Relaxed structures from a DFT study of Ge at the Σ13 (320)[001] symmetric tilt grain boundary in fcc Cu

They can include metastable forms and reference structures, such as a clean host or a free molecule. Learned potentials proposed many of the starting structures, and made any amorphous part.

A periodic cell (Cu149Ge), relaxed in r2SCAN with the first 24 atoms held:
150
Lattice="5.3635 6.4461 0 -5.3635 6.4461 0 0 0 25.2424" pbc="T T T"
Cu -1.787 2.502 0
Cu 1.788 2.502 0
Cu -3.575 6.273 0
Cu 0 6.273 0
Cu 3.576 6.273 0
Cu 0 8.948 0
Cu -1.787 4.928 1.133
Cu 1.788 4.928 1.133
Cu 0 11.374 1.133
Cu 0 1.008 1.271
Cu -1.787 7.453 1.271
Cu 1.788 7.454 1.271
Cu 0 3.432 1.736
Cu -1.787 9.878 1.736
Cu 1.788 9.878 1.736
Cu 0 3.432 23.506
Cu -1.787 9.878 23.506
Cu 1.788 9.878 23.506
Cu 0 1.008 23.971
Cu -1.787 7.453 23.971
Cu 1.788 7.454 23.971
Cu -1.787 4.928 24.109
Cu 1.788 4.928 24.109
Cu 0 11.374 24.109
Cu -3.576 5.952 2.449
Cu 0.001 5.952 2.45
Cu 3.576 5.952 2.449
Cu -3.576 8.451 2.712
Cu 0 8.451 2.713
Cu 3.576 8.451 2.713
Cu -1.787 4.427 3.436
Cu 1.788 4.429 3.437
Cu 0 10.873 3.436
Cu 0.001 0.509 3.811
Cu -1.788 6.956 3.81
Cu 1.789 6.957 3.812
Cu 0.001 2.96 4.279
Cu -1.79 9.407 4.279
Cu 1.788 9.405 4.281
Cu -3.574 5.439 4.878
Cu 0 5.442 4.88
Cu 3.577 5.443 4.88
Cu -3.575 7.937 5.254
Cu -0.003 7.937 5.253
Cu 3.578 7.938 5.253
Cu -1.786 3.948 5.851
Cu 1.789 3.95 5.853
Cu -0.001 10.393 5.851
Cu -1.791 6.434 6.302
Cu 1.788 6.438 6.303
Cu 0.004 12.88 6.303
Cu 0.004 2.476 6.755
Cu -1.791 8.922 6.755
Cu 1.787 8.921 6.755
Cu -3.575 4.929 7.354
Cu 0 4.936 7.351
Cu 3.576 4.935 7.352
Cu -3.576 7.425 7.729
Cu -0.004 7.428 7.725
Cu 3.58 7.428 7.725
Cu -1.78 3.465 8.323
Cu 1.788 3.462 8.327
Cu -0.006 9.911 8.324
Cu -1.784 5.916 8.797
Cu 1.788 5.904 8.79
Cu -0.002 12.36 8.799
Cu 0.005 1.994 9.177
Cu -1.793 8.441 9.176
Cu 1.789 8.447 9.161
Cu -3.575 4.438 9.885
Cu 0.001 4.422 9.896
Cu 3.575 4.421 9.897
Cu -3.575 6.917 10.165
Cu -0.008 6.918 10.163
Cu 3.584 6.917 10.164
Cu -1.767 3.003 10.869
Cu 1.787 2.991 10.871
Cu -0.02 9.45 10.869
Cu -1.787 5.416 11.348
Cu 0 11.862 11.349
Cu 1.787 5.387 11.359
Cu 0.017 1.492 11.493
Cu -1.805 7.94 11.492
Ge 1.787 7.956 11.498
Cu 0.001 3.908 12.628
Cu -3.574 6.578 12.627
Cu -0.012 6.576 12.635
Cu 3.588 6.575 12.635
Cu -1.79 10.355 12.627
Cu 1.789 10.378 12.65
Cu 0.005 1.482 13.763
Cu -1.791 7.929 13.763
Cu 1.788 7.936 13.778
Cu -1.785 5.404 13.9
Cu 1.787 5.4 13.915
Cu -0.002 11.85 13.9
Cu -1.774 2.983 14.388
Cu 1.788 2.982 14.367
Cu -0.012 9.43 14.387
Cu -3.574 6.906 15.083
Cu -0.008 6.908 15.091
Cu 3.583 6.908 15.09
Cu -3.574 4.41 15.345
Cu 0.002 4.415 15.354
Cu 3.574 4.415 15.352
Cu 0.005 1.989 16.07
Cu -1.792 8.435 16.07
Cu 1.789 8.434 16.075
Cu 1.788 5.914 16.449
Cu -1.792 5.905 16.452
Cu 0.005 12.352 16.451
Cu -1.786 3.459 16.918
Cu 1.788 3.463 16.913
Cu -0.001 9.905 16.917
Cu -3.575 7.424 17.514
Cu -0.003 7.426 17.519
Cu 3.58 7.426 17.518
Cu -3.576 4.925 17.893
Cu 0 4.931 17.89
Cu 3.575 4.932 17.89
Cu 0.003 2.473 18.488
Cu -1.789 8.92 18.488
Cu 1.788 8.918 18.489
Cu -1.789 6.431 18.941
Cu 1.788 6.434 18.939
Cu 0.003 12.878 18.94
Cu -1.785 3.944 19.391
Cu 1.788 3.946 19.389
Cu -0.002 10.39 19.39
Cu -3.575 7.934 19.988
Cu 0 7.935 19.991
Cu 3.577 7.934 19.99
Cu -3.575 5.437 20.364
Cu 0 5.439 20.362
Cu 3.576 5.439 20.363
Cu 0.002 2.957 20.964
Cu -1.789 9.403 20.964
Cu 1.789 9.404 20.962
Cu 0.001 0.508 21.431
Cu -1.788 6.954 21.432
Cu 1.788 6.954 21.431
Cu -1.787 4.426 21.806
Cu 1.788 4.427 21.805
Cu 0 10.873 21.806
Cu -3.575 8.449 22.53
Cu 3.575 8.45 22.529
Cu 0.001 8.45 22.53
Cu -3.576 5.951 22.794
Cu 0 5.952 22.793
Cu 3.576 5.952 22.794

A periodic cell (Cu149Ge), relaxed in r2SCAN with the first 24 atoms held:
150
Lattice="5.3635 6.4461 0 -5.3635 6.4461 0 0 0 25.2424" pbc="T T T"
Cu -1.787 2.502 0
Cu 1.788 2.502 0
Cu -3.575 6.273 0
Cu 0 6.273 0
Cu 3.576 6.273 0
Cu 0 8.948 0
Cu -1.787 4.928 1.133
Cu 1.788 4.928 1.133
Cu 0 11.374 1.133
Cu 0 1.008 1.271
Cu -1.787 7.453 1.271
Cu 1.788 7.454 1.271
Cu 0 3.432 1.736
Cu -1.787 9.878 1.736
Cu 1.788 9.878 1.736
Cu 0 3.432 23.506
Cu -1.787 9.878 23.506
Cu 1.788 9.878 23.506
Cu 0 1.008 23.971
Cu -1.787 7.453 23.971
Cu 1.788 7.454 23.971
Cu -1.787 4.928 24.109
Cu 1.788 4.928 24.109
Cu 0 11.374 24.109
Cu -3.576 5.952 2.448
Cu 0.001 5.951 2.448
Cu 3.576 5.953 2.449
Cu -3.575 8.451 2.713
Cu 0 8.45 2.713
Cu 3.575 8.451 2.713
Cu -1.787 4.427 3.436
Cu 1.788 4.427 3.436
Cu -0.001 10.873 3.436
Cu 0 0.51 3.812
Cu -1.788 6.956 3.811
Cu 1.787 6.956 3.812
Cu 0 2.959 4.279
Cu -1.789 9.404 4.279
Cu 1.788 9.406 4.278
Cu -3.575 5.44 4.877
Cu 0.001 5.441 4.879
Cu 3.575 5.441 4.879
Cu -3.576 7.937 5.254
Cu -0.001 7.937 5.254
Cu 3.576 7.938 5.254
Cu -1.786 3.948 5.851
Cu 1.788 3.946 5.852
Cu -0.002 10.393 5.851
Cu -1.788 6.435 6.302
Cu 1.787 6.436 6.304
Cu 0 12.88 6.302
Cu 0.001 2.476 6.757
Cu -1.789 8.922 6.756
Cu 1.788 8.922 6.752
Cu -3.576 4.934 7.343
Cu 0.004 4.934 7.351
Cu 3.572 4.933 7.351
Cu -3.576 7.428 7.728
Cu -0.003 7.427 7.728
Cu 3.576 7.426 7.728
Cu -1.786 3.464 8.322
Cu 1.788 3.462 8.331
Cu -0.002 9.91 8.322
Cu -1.786 5.914 8.794
Cu 1.787 5.912 8.799
Cu -0.002 12.359 8.795
Cu -0.002 1.995 9.176
Cu -1.787 8.442 9.175
Cu 1.787 8.434 9.166
Cu -3.575 4.429 9.851
Cu 0.003 4.421 9.895
Cu 3.573 4.421 9.895
Cu -3.576 6.929 10.159
Cu -0.002 6.914 10.164
Cu 3.577 6.913 10.165
Cu -0.009 9.435 10.849
Cu -1.78 2.989 10.851
Cu 1.788 2.992 10.878
Cu -1.784 5.422 11.34
Cu 1.787 5.418 11.346
Cu -0.003 11.868 11.341
Cu -0.004 1.498 11.486
Cu -1.784 7.945 11.486
Cu 1.787 7.931 11.48
Cu 0.032 3.917 12.623
Cu -3.575 6.641 12.622
Cu 0 6.597 12.621
Cu 3.576 6.597 12.621
Cu -1.82 10.365 12.62
Ge 1.788 10.366 12.622
Cu -0.004 1.5 13.757
Cu -1.783 7.946 13.757
Cu 1.787 7.934 13.761
Cu -1.784 5.423 13.902
Cu 1.787 5.419 13.896
Cu -0.004 11.87 13.903
Cu -1.779 2.99 14.394
Cu 1.789 2.993 14.365
Cu -0.009 9.437 14.394
Cu -3.575 6.929 15.085
Cu -0.002 6.915 15.079
Cu 3.577 6.915 15.077
Cu 0.003 4.422 15.348
Cu 3.572 4.423 15.349
Cu -3.575 4.43 15.392
Cu -0.001 1.996 16.068
Cu -1.786 8.441 16.068
Cu 1.788 8.434 16.077
Cu -1.785 5.914 16.448
Cu 1.788 5.912 16.445
Cu -0.003 12.361 16.448
Cu -1.786 3.465 16.921
Cu 1.788 3.462 16.912
Cu -0.003 9.911 16.921
Cu -3.575 7.429 17.515
Cu -0.001 7.426 17.516
Cu 3.577 7.427 17.515
Cu -3.576 4.935 17.9
Cu 0.003 4.933 17.892
Cu 3.571 4.934 17.892
Cu 0.001 2.476 18.486
Cu -1.788 8.922 18.486
Cu 1.787 8.922 18.49
Cu -1.788 6.435 18.941
Cu 1.787 6.437 18.939
Cu 0 12.881 18.941
Cu -1.786 3.948 19.391
Cu 1.788 3.946 19.39
Cu -0.003 10.395 19.392
Cu -3.575 7.937 19.988
Cu 0 7.937 19.989
Cu 3.577 7.938 19.989
Cu -3.576 5.441 20.366
Cu 0.001 5.442 20.363
Cu 3.574 5.442 20.364
Cu 0.001 2.959 20.963
Cu -1.788 9.405 20.964
Cu 1.787 9.406 20.964
Cu 0 0.511 21.431
Cu -1.788 6.956 21.431
Cu 1.788 6.957 21.43
Cu -1.787 4.427 21.806
Cu 1.788 4.428 21.806
Cu -0.001 10.875 21.806
Cu -3.575 8.451 22.529
Cu 0.001 8.451 22.529
Cu 3.575 8.451 22.529
Cu -3.575 5.952 22.794
Cu 0 5.952 22.794
Cu 3.575 5.953 22.794

A periodic cell (Cu149Ge), relaxed in r2SCAN with the first 24 atoms held:
150
Lattice="5.3635 6.4461 0 -5.3635 6.4461 0 0 0 25.2424" pbc="T T T"
Cu -1.787 2.502 0
Cu 1.788 2.502 0
Cu -3.575 6.273 0
Cu 0 6.273 0
Cu 3.576 6.273 0
Cu 0 8.948 0
Cu -1.787 4.928 1.133
Cu 1.788 4.928 1.133
Cu 0 11.374 1.133
Cu 0 1.008 1.271
Cu -1.787 7.453 1.271
Cu 1.788 7.454 1.271
Cu 0 3.432 1.736
Cu -1.787 9.878 1.736
Cu 1.788 9.878 1.736
Cu 0 3.432 23.506
Cu -1.787 9.878 23.506
Cu 1.788 9.878 23.506
Cu 0 1.008 23.971
Cu -1.787 7.453 23.971
Cu 1.788 7.454 23.971
Cu -1.787 4.928 24.109
Cu 1.788 4.928 24.109
Cu 0 11.374 24.109
Cu -3.575 5.951 2.449
Cu 0 5.952 2.45
Cu 3.575 5.951 2.45
Cu -3.575 8.449 2.712
Cu 3.575 8.45 2.713
Cu 0 8.45 2.713
Cu -1.787 4.427 3.436
Cu 1.786 4.427 3.436
Cu 0.001 10.871 3.436
Cu 0 0.507 3.81
Cu -1.789 6.955 3.812
Cu 1.789 6.955 3.812
Cu 0 2.956 4.277
Cu -1.79 9.404 4.279
Cu 1.79 9.404 4.279
Cu -3.574 5.437 4.878
Cu 0 5.44 4.88
Cu 3.576 5.437 4.878
Cu -3.578 7.934 5.254
Cu 0 7.935 5.252
Cu 3.578 7.934 5.255
Cu -1.783 3.945 5.852
Cu 1.784 3.945 5.852
Cu 0.001 10.389 5.851
Cu -1.79 6.432 6.302
Cu 1.79 6.43 6.303
Cu 0 12.873 6.3
Cu 0 2.472 6.757
Cu -1.79 8.918 6.752
Cu 1.79 8.918 6.752
Cu -3.572 4.927 7.351
Cu 0 4.93 7.354
Cu 3.573 4.926 7.35
Cu -3.582 7.422 7.726
Cu -0.001 7.417 7.723
Cu 3.581 7.421 7.727
Cu -1.781 3.461 8.331
Cu 1.783 3.462 8.33
Cu 0.001 9.905 8.32
Cu -1.791 5.909 8.801
Cu 1.791 5.909 8.801
Cu 0.001 12.367 8.791
Cu 0.001 1.994 9.181
Cu -1.808 8.428 9.157
Cu 1.808 8.427 9.157
Cu -3.564 4.423 9.886
Cu 0 4.426 9.901
Cu 3.565 4.424 9.886
Cu -3.573 6.921 10.17
Cu 0 6.904 10.163
Cu 3.574 6.92 10.171
Cu -1.768 2.996 10.886
Cu 1.768 2.998 10.885
Ge 0 9.478 10.961
Cu -1.792 5.422 11.353
Cu 1.792 5.422 11.353
Cu 0.001 11.892 11.359
Cu 0.001 1.492 11.492
Cu -1.784 7.954 11.489
Cu 1.783 7.954 11.489
Cu -0.001 3.922 12.627
Cu -3.567 6.613 12.627
Cu 0 6.574 12.634
Cu 3.569 6.614 12.627
Cu -1.815 10.385 12.674
Cu 1.814 10.383 12.674
Cu 0.002 1.503 13.76
Cu -1.787 7.939 13.768
Cu 1.786 7.94 13.768
Cu -1.79 5.421 13.904
Cu 1.789 5.422 13.903
Cu 0.001 11.88 13.913
Cu -1.788 2.995 14.364
Cu 1.79 2.996 14.365
Cu 0 9.442 14.4
Cu -3.578 6.922 15.085
Cu 0 6.917 15.084
Cu 3.579 6.923 15.084
Cu 0 4.422 15.347
Cu -3.573 4.428 15.353
Cu 3.574 4.428 15.352
Cu 0.001 2 16.066
Cu -1.787 8.447 16.071
Cu 1.788 8.448 16.071
Cu -1.787 5.919 16.448
Cu 1.788 5.92 16.448
Cu 0 12.364 16.454
Cu -1.785 3.468 16.912
Cu 1.786 3.469 16.912
Cu -0.001 9.917 16.921
Cu -3.575 7.433 17.514
Cu 0 7.434 17.516
Cu 3.577 7.434 17.513
Cu -3.574 4.937 17.892
Cu 0 4.938 17.888
Cu 3.573 4.937 17.892
Cu 0.001 2.479 18.485
Cu -1.788 8.926 18.488
Cu 1.789 8.926 18.488
Cu -1.788 6.439 18.939
Cu 1.788 6.439 18.939
Cu 0 12.885 18.941
Cu -1.786 3.95 19.389
Cu 1.786 3.95 19.389
Cu 0 10.397 19.391
Cu -3.575 7.939 19.988
Cu 0 7.939 19.989
Cu 3.576 7.939 19.987
Cu -3.575 5.443 20.362
Cu 0 5.444 20.362
Cu 3.575 5.444 20.363
Cu 0.001 2.96 20.963
Cu -1.788 9.407 20.963
Cu 1.788 9.407 20.963
Cu 0 0.511 21.431
Cu -1.788 6.957 21.431
Cu 1.788 6.957 21.431
Cu -1.787 4.428 21.805
Cu 1.787 4.429 21.805
Cu 0 10.875 21.806
Cu -3.575 8.451 22.529
Cu 0.001 8.452 22.528
Cu 3.576 8.451 22.528
Cu -3.576 5.952 22.793
Cu 0 5.953 22.793
Cu 3.576 5.953 22.794

A periodic cell (Cu149Ge), relaxed in r2SCAN with the first 24 atoms held:
150
Lattice="5.3635 6.4461 0 -5.3635 6.4461 0 0 0 25.2424" pbc="T T T"
Cu -1.787 2.502 0
Cu 1.788 2.502 0
Cu -3.575 6.273 0
Cu 0 6.273 0
Cu 3.576 6.273 0
Cu 0 8.948 0
Cu -1.787 4.928 1.133
Cu 1.788 4.928 1.133
Cu 0 11.374 1.133
Cu 0 1.008 1.271
Cu -1.787 7.453 1.271
Cu 1.788 7.454 1.271
Cu 0 3.432 1.736
Cu -1.787 9.878 1.736
Cu 1.788 9.878 1.736
Cu 0 3.432 23.506
Cu -1.787 9.878 23.506
Cu 1.788 9.878 23.506
Cu 0 1.008 23.971
Cu -1.787 7.453 23.971
Cu 1.788 7.454 23.971
Cu -1.787 4.928 24.109
Cu 1.788 4.928 24.109
Cu 0 11.374 24.109
Cu -3.575 5.95 2.449
Cu 0 5.952 2.449
Cu 3.576 5.951 2.449
Cu -3.575 8.45 2.713
Cu 0 8.45 2.714
Cu 3.576 8.45 2.714
Cu -1.787 4.425 3.436
Cu 1.788 4.425 3.436
Cu 0.001 10.872 3.436
Cu 0.001 0.506 3.811
Cu -1.788 6.955 3.81
Cu 1.788 6.954 3.811
Cu 0 2.956 4.278
Cu -1.788 9.403 4.279
Cu 1.788 9.404 4.279
Cu -3.573 5.438 4.88
Cu 0.002 5.437 4.877
Cu 3.575 5.438 4.88
Cu -3.576 7.933 5.253
Cu 0 7.935 5.253
Cu 3.576 7.932 5.253
Cu -1.786 3.942 5.853
Cu 1.787 3.941 5.852
Cu 0 10.391 5.851
Cu -1.784 6.431 6.3
Cu 1.785 6.43 6.301
Cu 0 12.876 6.303
Cu 0 2.47 6.755
Cu -1.789 8.916 6.753
Cu 1.789 8.915 6.754
Cu 0 4.924 7.349
Cu -3.57 4.929 7.351
Cu 3.571 4.929 7.352
Cu -3.573 7.424 7.726
Cu -0.001 7.419 7.729
Cu 3.573 7.423 7.727
Cu -1.79 3.459 8.332
Cu 1.791 3.459 8.33
Cu 0 9.898 8.312
Cu -1.781 5.908 8.796
Cu 1.782 5.909 8.797
Cu 0 12.358 8.78
Cu 0.001 1.998 9.172
Cu -1.787 8.437 9.175
Cu 1.786 8.438 9.176
Cu -3.558 4.412 9.896
Cu 0.001 4.418 9.89
Cu 3.558 4.412 9.894
Cu -3.563 6.922 10.154
Cu 0 6.922 10.169
Cu 3.564 6.922 10.155
Cu -1.78 2.991 10.882
Cu 1.78 2.991 10.881
Cu -0.001 9.419 10.872
Cu -1.759 5.417 11.352
Cu 1.76 5.418 11.353
Ge -0.001 11.825 11.38
Cu 0 1.5 11.488
Cu -1.795 7.946 11.49
Cu 1.794 7.946 11.489
Cu 0 3.915 12.629
Cu -3.561 6.596 12.629
Cu 0 6.62 12.629
Cu 3.562 6.599 12.63
Cu -1.842 10.338 12.659
Cu 1.841 10.338 12.66
Cu 0.002 1.509 13.765
Cu -1.792 7.944 13.762
Cu 1.792 7.945 13.761
Cu -1.775 5.419 13.903
Cu 1.775 5.42 13.904
Cu 0 11.867 13.925
Cu -1.783 2.993 14.375
Cu 1.785 2.994 14.376
Cu 0 9.43 14.387
Cu -3.572 6.917 15.083
Cu 0 6.919 15.083
Cu 3.573 6.918 15.083
Cu -3.57 4.421 15.347
Cu 3.57 4.422 15.348
Cu 0.001 4.421 15.357
Cu 0.001 1.992 16.073
Cu -1.789 8.442 16.072
Cu 1.789 8.443 16.071
Cu 0 12.361 16.447
Cu -1.784 5.916 16.451
Cu 1.785 5.917 16.451
Cu -1.786 3.465 16.915
Cu 1.787 3.465 16.916
Cu 0 9.914 16.915
Cu -3.575 7.43 17.517
Cu 0 7.432 17.516
Cu 3.576 7.43 17.516
Cu -3.574 4.935 17.888
Cu 0 4.935 17.895
Cu 3.574 4.935 17.889
Cu 0 2.478 18.489
Cu -1.787 8.924 18.488
Cu 1.788 8.925 18.488
Cu -1.787 6.437 18.941
Cu 1.788 6.438 18.942
Cu 0 12.882 18.938
Cu -1.788 3.949 19.39
Cu 1.789 3.948 19.39
Cu 0 10.395 19.389
Cu -3.575 7.938 19.988
Cu 0.001 7.938 19.989
Cu 3.576 7.938 19.988
Cu -3.575 5.441 20.361
Cu 0.001 5.442 20.365
Cu 3.576 5.442 20.362
Cu 0.001 2.96 20.964
Cu -1.787 9.406 20.964
Cu 1.788 9.406 20.963
Cu 0.001 0.51 21.43
Cu -1.788 6.956 21.431
Cu 1.788 6.957 21.432
Cu -1.788 4.428 21.805
Cu 1.788 4.428 21.805
Cu 0 10.874 21.805
Cu -3.575 8.451 22.53
Cu 0.001 8.451 22.53
Cu 3.576 8.451 22.529
Cu -3.576 5.952 22.793
Cu 0 5.953 22.794
Cu 3.576 5.952 22.793

A periodic cell (Cu149Ge), relaxed in r2SCAN with the first 24 atoms held:
150
Lattice="5.3635 6.4461 0 -5.3635 6.4461 0 0 0 25.2424" pbc="T T T"
Cu -1.787 2.502 0
Cu 1.788 2.502 0
Cu -3.575 6.273 0
Cu 0 6.273 0
Cu 3.576 6.273 0
Cu 0 8.948 0
Cu -1.787 4.928 1.133
Cu 1.788 4.928 1.133
Cu 0 11.374 1.133
Cu 0 1.008 1.271
Cu -1.787 7.453 1.271
Cu 1.788 7.454 1.271
Cu 0 3.432 1.736
Cu -1.787 9.878 1.736
Cu 1.788 9.878 1.736
Cu 0 3.432 23.506
Cu -1.787 9.878 23.506
Cu 1.788 9.878 23.506
Cu 0 1.008 23.971
Cu -1.787 7.453 23.971
Cu 1.788 7.454 23.971
Cu -1.787 4.928 24.109
Cu 1.788 4.928 24.109
Cu 0 11.374 24.109
Cu -3.575 5.952 2.449
Cu 0.001 5.951 2.449
Cu 3.576 5.951 2.449
Cu 3.576 8.449 2.712
Cu -3.575 8.45 2.713
Cu 0 8.451 2.714
Cu -1.786 4.426 3.437
Cu 1.788 4.426 3.437
Cu 0.001 10.872 3.436
Cu 0.001 0.509 3.811
Cu -1.787 6.955 3.811
Cu 1.789 6.954 3.811
Cu 0 2.958 4.279
Cu -1.788 9.405 4.279
Cu 1.789 9.404 4.279
Cu -3.574 5.439 4.878
Cu 0.002 5.44 4.88
Cu 3.578 5.439 4.879
Cu -3.576 7.937 5.253
Cu 0.001 7.934 5.253
Cu 3.577 7.936 5.253
Cu -1.786 3.947 5.854
Cu 1.788 3.947 5.854
Cu 0.002 10.39 5.851
Cu -1.79 6.433 6.303
Cu 1.792 6.434 6.303
Cu 0.002 12.879 6.301
Cu 0.001 2.476 6.755
Cu -1.787 8.92 6.753
Cu 1.789 8.92 6.753
Cu -3.577 4.929 7.35
Cu 3.58 4.929 7.35
Cu 0.001 4.935 7.354
Cu -3.578 7.426 7.726
Cu 0 7.426 7.724
Cu 3.58 7.427 7.726
Cu -1.785 3.462 8.327
Cu 1.789 3.462 8.329
Cu 0.002 9.904 8.329
Cu -1.792 5.911 8.795
Cu 1.795 5.91 8.794
Cu 0.002 12.355 8.793
Cu 0.001 1.989 9.173
Cu -1.791 8.437 9.169
Cu 1.795 8.438 9.168
Cu -3.574 4.419 9.892
Cu 0.001 4.406 9.886
Cu 3.578 4.417 9.895
Cu 0.003 6.92 10.142
Cu -3.58 6.916 10.163
Cu 3.583 6.914 10.162
Cu -1.793 2.986 10.873
Cu 1.794 2.985 10.875
Cu 0.003 9.453 10.862
Cu -1.809 5.403 11.338
Cu 1.811 5.402 11.338
Cu 0.003 11.865 11.345
Cu 0 1.504 11.485
Cu -1.788 7.949 11.479
Cu 1.793 7.948 11.48
Cu -0.002 3.885 12.622
Cu -3.59 6.609 12.622
Ge 0.002 6.569 12.621
Cu 3.594 6.603 12.622
Cu -1.781 10.365 12.622
Cu 1.785 10.364 12.622
Cu -0.001 1.505 13.758
Cu 1.793 7.948 13.763
Cu -1.788 7.95 13.763
Cu -1.81 5.404 13.905
Cu 1.811 5.402 13.906
Cu 0.002 11.865 13.899
Cu -1.793 2.986 14.371
Cu 1.794 2.985 14.369
Cu 0.004 9.453 14.383
Cu -3.58 6.916 15.08
Cu 0.001 6.919 15.1
Cu 3.582 6.914 15.08
Cu -3.574 4.419 15.352
Cu 0 4.406 15.358
Cu 3.577 4.417 15.35
Cu 0.001 1.988 16.07
Cu -1.792 8.437 16.074
Cu 1.795 8.437 16.074
Cu -1.793 5.911 16.449
Cu 1.794 5.91 16.449
Cu 0.001 12.355 16.451
Cu -1.786 3.462 16.917
Cu 1.788 3.462 16.915
Cu 0.001 9.904 16.915
Cu -3.578 7.426 17.517
Cu 0.001 7.426 17.518
Cu 3.58 7.425 17.517
Cu -3.578 4.929 17.893
Cu 0 4.935 17.889
Cu 3.579 4.929 17.893
Cu 0.001 2.476 18.488
Cu -1.787 8.92 18.49
Cu 1.789 8.92 18.49
Cu -1.79 6.434 18.94
Cu 1.792 6.433 18.94
Cu 0 12.879 18.942
Cu -1.787 3.947 19.389
Cu 1.788 3.947 19.388
Cu 0 10.39 19.392
Cu -3.575 7.937 19.99
Cu 0.001 7.934 19.99
Cu 3.578 7.936 19.989
Cu -3.576 5.439 20.364
Cu 0 5.441 20.362
Cu 3.577 5.44 20.364
Cu 0.001 2.959 20.964
Cu -1.788 9.405 20.963
Cu 1.79 9.404 20.964
Cu 0 0.509 21.432
Cu -1.788 6.955 21.432
Cu 1.788 6.954 21.431
Cu -1.787 4.427 21.805
Cu 1.788 4.427 21.805
Cu 0.001 10.873 21.806
Cu 3.576 8.45 22.529
Cu -3.576 8.45 22.53
Cu 0.001 8.45 22.528
Cu -3.576 5.952 22.794
Cu 0.001 5.952 22.793
Cu 3.576 5.952 22.794

A periodic cell (Cu149Ge), relaxed in r2SCAN with the first 24 atoms held:
150
Lattice="5.3635 6.4461 0 -5.3635 6.4461 0 0 0 25.2424" pbc="T T T"
Cu -1.787 2.502 0
Cu 1.788 2.502 0
Cu -3.575 6.273 0
Cu 0 6.273 0
Cu 3.576 6.273 0
Cu 0 8.948 0
Cu -1.787 4.928 1.133
Cu 1.788 4.928 1.133
Cu 0 11.374 1.133
Cu 0 1.008 1.271
Cu -1.787 7.453 1.271
Cu 1.788 7.454 1.271
Cu 0 3.432 1.736
Cu -1.787 9.878 1.736
Cu 1.788 9.878 1.736
Cu 0 3.432 23.506
Cu -1.787 9.878 23.506
Cu 1.788 9.878 23.506
Cu 0 1.008 23.971
Cu -1.787 7.453 23.971
Cu 1.788 7.454 23.971
Cu -1.787 4.928 24.109
Cu 1.788 4.928 24.109
Cu 0 11.374 24.109
Cu -3.576 5.948 2.449
Cu 0 5.951 2.448
Cu 3.575 5.951 2.449
Cu -3.576 8.448 2.711
Cu 0 8.449 2.713
Cu 3.576 8.449 2.714
Cu -1.785 4.424 3.437
Cu 1.788 4.422 3.436
Cu -0.003 10.87 3.437
Cu 0 0.504 3.811
Cu -1.788 6.951 3.81
Cu 1.787 6.952 3.811
Cu 0.001 2.953 4.281
Cu -1.79 9.399 4.28
Cu 1.787 9.401 4.278
Cu -3.575 5.433 4.877
Cu 0.005 5.434 4.878
Cu 3.572 5.434 4.878
Cu -3.576 7.928 5.253
Cu -0.002 7.927 5.253
Cu 3.576 7.926 5.253
Cu -1.784 3.938 5.852
Cu 1.788 3.936 5.855
Cu -0.003 10.385 5.852
Cu -1.786 6.424 6.302
Cu 1.787 6.422 6.306
Cu -0.002 12.869 6.303
Cu 1.787 8.904 6.746
Cu -0.002 2.465 6.758
Cu -1.787 8.912 6.756
Cu -3.576 4.924 7.336
Cu 0.004 4.921 7.356
Cu 3.571 4.922 7.356
Cu -3.576 7.43 7.721
Cu -0.003 7.415 7.731
Cu 3.576 7.415 7.732
Cu -1.776 3.447 8.325
Cu 1.789 3.455 8.337
Cu -0.013 9.894 8.323
Cu -1.775 5.916 8.79
Cu 1.786 5.908 8.806
Cu -0.012 12.362 8.791
Cu 0 1.99 9.182
Cu -1.788 8.437 9.182
Cu 1.787 8.421 9.174
Ge -3.575 4.414 9.938
Cu 0.015 4.414 9.909
Cu 3.559 4.416 9.908
Cu -3.575 6.935 10.166
Cu -0.002 6.918 10.171
Cu 3.576 6.918 10.171
Cu -1.781 2.99 10.921
Cu 1.788 2.988 10.899
Cu -0.009 9.437 10.917
Cu -1.774 5.425 11.373
Cu 1.786 5.412 11.362
Cu -0.015 11.872 11.373
Cu -0.003 1.498 11.492
Cu -1.786 7.945 11.494
Cu 1.785 7.918 11.494
Cu 0.001 3.93 12.634
Cu -3.575 6.629 12.639
Cu 0 6.605 12.63
Cu 3.574 6.608 12.629
Cu -1.79 10.377 12.635
Cu 1.786 10.374 12.7
Cu -0.003 1.512 13.761
Cu -1.783 7.957 13.762
Cu 1.787 7.956 13.762
Cu -1.785 5.435 13.909
Cu 1.788 5.429 13.905
Cu -0.004 11.882 13.909
Cu -1.787 3.008 14.367
Cu 1.789 3.005 14.364
Cu -0.001 9.455 14.368
Cu -3.576 6.932 15.084
Cu 0.002 6.93 15.082
Cu 3.574 6.932 15.082
Cu 0.003 4.432 15.35
Cu -3.576 4.435 15.351
Cu 3.573 4.433 15.351
Cu 0 2.008 16.066
Cu -1.787 8.454 16.067
Cu 1.787 8.455 16.069
Cu -1.786 5.927 16.448
Cu 1.788 5.927 16.447
Cu -0.002 12.374 16.448
Cu -1.788 3.476 16.911
Cu 1.788 3.475 16.912
Cu -0.001 9.923 16.912
Cu -3.576 7.441 17.513
Cu 0 7.44 17.514
Cu 3.576 7.441 17.513
Cu -3.577 4.944 17.888
Cu 0.001 4.943 17.888
Cu 3.574 4.944 17.889
Cu 0 2.486 18.485
Cu -1.787 8.931 18.486
Cu 1.787 8.932 18.486
Cu -1.787 6.444 18.938
Cu 1.788 6.444 18.938
Cu 0 12.89 18.938
Cu -1.788 3.955 19.387
Cu 1.788 3.955 19.388
Cu 0 10.401 19.387
Cu -3.575 7.943 19.987
Cu 0.001 7.943 19.988
Cu 3.576 7.943 19.987
Cu -3.575 5.447 20.361
Cu 0 5.446 20.362
Cu 3.575 5.447 20.362
Cu 0 2.963 20.962
Cu -1.787 9.41 20.962
Cu 1.788 9.41 20.962
Cu 0 0.514 21.431
Cu -1.788 6.959 21.43
Cu 1.788 6.959 21.431
Cu -1.788 4.431 21.804
Cu 1.788 4.431 21.805
Cu 0 10.878 21.804
Cu -3.575 8.452 22.528
Cu 0 8.453 22.528
Cu 3.576 8.453 22.528
Cu -3.576 5.954 22.793
Cu 0 5.954 22.793
Cu 3.576 5.954 22.794
